Calculated properties

compound & case & theory & remark & result \\
\hline
amorphous oxide of In and Ga in the atomic ratio 1:5 & O atom (bonded to 1 In and 2 Ga; 2.90 Å from the defect) at an O vacancy holding one H (charge -1; as H on metal; the missing O was bonded to 1 In and 2 Ga; nearest metals Ga at 1.4 Å, Ga at 1.6 Å, In at 2.4 Å, Ga at 2.8 Å and Ga at 3.4 Å) & HSE06 on r2SCAN geometries & such values missed their lab check; a learned potential made the glass; metals trap two of the electrons, and in HSE06 such forms are almost never as stable as charge +1 & ¹⁷O quadrupolar coupling constant C_Q 6.17 MHz \\
amorphous indium gallium zinc oxide with an atomic ratio of In:Ga:Zn = 3:2:1 & O atom (bonded to 2 In and 1 Ga; 2.93 Å from the defect) at an O vacancy holding one H (charge -1; as H on metal; the missing O was bonded to 1 In, 1 Ga and 1 Zn; nearest metals In at 1.7 Å, Ga at 1.8 Å, Ga at 2.7 Å, Ga at 3.1 Å and In at 3.7 Å) & r2SCAN & such values missed their lab check; a learned potential made the glass; metals trap two of the electrons, and in HSE06 such forms are almost never as stable as charge +1; includes a lasting rearrangement of the glass & ¹⁷O quadrupolar coupling constant C_Q 4.14 MHz; electric field gradient asymmetry parameter 0.72 \\
amorphous indium gallium zinc oxide with an atomic ratio of In:Ga:Zn = 5:1:6 & O atom (bonded to 1 In and 3 Zn; 2.96 Å from the defect) at an O vacancy with one H 3.7 Å away (charge -1; as H on metal; the missing O was bonded to 2 In and 2 Zn; the metals nearest to the vacant site are Zn at 1.8 Å, In at 2.0 Å, Zn at 2.3 Å, In at 2.7 Å and In at 3.4 Å) & LAK on r2SCAN geometries & such values missed their lab check; a learned potential made the glass; it may ionize in a larger cell; metals trap two of the electrons, and in HSE06 such forms are almost never as stable as charge +1; the sign means little, as η is near 1 & ¹⁷O quadrupolar coupling constant C_Q -2.18 MHz \\
amorphous indium gallium zinc oxide with an atomic ratio of In:Ga:Zn = 1:4:1 & O atom (bonded to 2 In, 1 Ga and 1 Zn; to 1 In, 1 Ga and 1 Zn without the defect; 2.54 Å from the defect) at an O vacancy with one H 2.0 Å away (charge -1; as H on metal; the missing O was bonded to 1 In and 2 Ga; the metals nearest to the vacant site are Ga at 1.5 Å, In at 1.6 Å, Ga at 2.3 Å, Ga at 3.3 Å and Zn at 3.6 Å) & LAK on r2SCAN geometries & such values missed their lab check; a learned potential made the glass; metals trap two of the electrons, and in HSE06 such forms are almost never as stable as charge +1 & ¹⁷O quadrupolar coupling constant C_Q -3.82 MHz \\
amorphous oxide of In and Zn in the atomic ratio 1:3 & O atom (bonded to 1 In and 3 Zn; to 1 In and 2 Zn without the defect; 3.13 Å from the defect) at an O vacancy with one H 3.7 Å away (charge -1; as H on metal; the missing O was bonded to 4 Zn; the metals nearest to the vacant site are Zn at 1.3 Å, Zn at 1.7 Å, Zn at 1.7 Å, Zn at 2.8 Å and In at 3.3 Å) & LAK on r2SCAN geometries & such values missed their lab check; a learned potential made the glass; it may ionize in a larger cell; metals trap two of the electrons, and in HSE06 such forms are almost never as stable as charge +1; includes a lasting rearrangement of the glass & ¹⁷O quadrupolar coupling constant C_Q 2.03 MHz \\
amorphous oxide of Ga and Zn in the atomic ratio 2:1 & O atom (bonded to 1 Ga and 2 Zn; 3.88 Å from the defect) at an O vacancy holding one H (charge -1; as H on metal; the missing O was bonded to 2 Ga and 1 Zn; nearest metals Ga at 1.8 Å, Ga at 1.9 Å, Ga at 3.1 Å, Ga at 3.1 Å and Zn at 3.3 Å) & HSE06 on r2SCAN geometries & such values missed their lab check; a learned potential made the glass; metals trap two of the electrons & ¹⁷O quadrupolar coupling constant C_Q 4.45 MHz \\
low-density amorphous InGaZnO$_4$ (4.75 g/cm³) & O atom (neighbours Zn at 1.90 Å (which has 4 O), Zn at 1.95 Å (4 O), In at 2.08 Å (5 O), Zn at 2.15 Å (3 O); 3.63 Å from the defect) at an O vacancy with one H 4.3 Å away (charge +1; as H on metal; the missing O was bonded to 2 In and 1 Ga; the metals nearest to the vacant site are Ga at 1.9 Å, In at 2.4 Å, In at 2.9 Å, Zn at 3.3 Å and Zn at 4.0 Å) & LAK on r2SCAN geometries & such values missed their lab check; a learned potential made the glass; the sign means little, as η is near 1 & ¹⁷O quadrupolar coupling constant C_Q -2.11 MHz; electric field gradient asymmetry parameter 0.91 \\
amorphous oxide of In and Ga in the atomic ratio 3:1 & O atom (bonded to 3 In and 1 Ga; 2.85 Å from the defect) at an O vacancy holding one H (charge +1; as H on metal; the missing O was bonded to 3 In; nearest metals In at 2.2 Å, In at 2.5 Å, In at 2.6 Å, In at 2.8 Å and Ga at 3.0 Å) & HSE06 on r2SCAN geometries & such values missed their lab check; a learned potential made the glass & ¹⁷O quadrupolar coupling constant C_Q -1.80 MHz \\
amorphous oxide of In and Zn in the atomic ratio 2:1 & O atom (bonded to 2 In and 2 Zn; 3.42 Å from the defect) at an O vacancy holding one H (charge -1; as H on metal; the missing O was bonded to 4 In; nearest metals In at 2.0 Å, In at 2.2 Å, In at 2.3 Å, In at 2.6 Å and Zn at 3.5 Å) & r2SCAN & such values missed their lab check; a learned potential made the glass; it may ionize in a larger cell; metals trap two of the electrons, and in HSE06 such forms are almost never as stable as charge +1 & ¹⁷O quadrupolar coupling constant C_Q -2.14 MHz; electric field gradient asymmetry parameter 0.61 \\
amorphous oxide of In and Zn in the atomic ratio 1:2 & O atom (neighbours Zn at 2.02 Å (which has 4 O), Zn at 2.02 Å (4 O), Zn at 2.05 Å (4 O), In at 2.15 Å (5 O); 1.66 Å from the defect) at an O vacancy (charge +2; the missing O was bonded to 1 In and 3 Zn; nearest metals Zn at 1.8 Å, In at 2.5 Å, Zn at 2.5 Å, Zn at 2.6 Å and In at 3.3 Å) & HSE06 on r2SCAN geometries & such values missed their lab check; a learned potential made the glass; includes a lasting rearrangement of the glass & ¹⁷O quadrupolar coupling constant C_Q -2.75 MHz; electric field gradient asymmetry parameter 0.71 \\
amorphous indium gallium zinc oxide with an atomic ratio of In:Ga:Zn = 1:1:2 & O atom (bonded to 1 In and 2 Zn; 2.79 Å from the defect) at interstitial H (charge -1; as H on metal; nearest metals Ga at 1.6 Å, In at 2.2 Å, Zn at 2.6 Å, Zn at 2.7 Å and Ga at 3.6 Å) & r2SCAN & such values missed their lab check; a learned potential made the glass; usually not the lowest form at this charge; includes a lasting rearrangement of the glass & ¹⁷O quadrupolar coupling constant C_Q 4.62 MHz; electric field gradient asymmetry parameter 0.53 \\
amorphous Ga-Zn oxide (Ga:Zn = 1:5) & O atom (bonded to 2 Ga and 1 Zn; 2.95 Å from the defect) at an O vacancy with one H 2.1 Å away (charge -1; as H on metal; the missing O was bonded to 1 Ga and 2 Zn; the metals nearest to the vacant site are Ga at 1.4 Å, Zn at 1.7 Å, Zn at 1.7 Å, Zn at 2.9 Å and Ga at 3.2 Å) & LAK on r2SCAN geometries & such values missed their lab check; a learned potential made the glass; metals trap two of the electrons, and in HSE06 such forms are almost never as stable as charge +1; the sign means little, as η is near 1 & ¹⁷O quadrupolar coupling constant C_Q 3.57 MHz \\